r²SCAN predicts that Al<sub>2</sub>NiB<sub>2</sub> [P4/mbm, No. 127] (remark: doubtful) has a single-crystal elastic constant C33 of 349.8 GPa.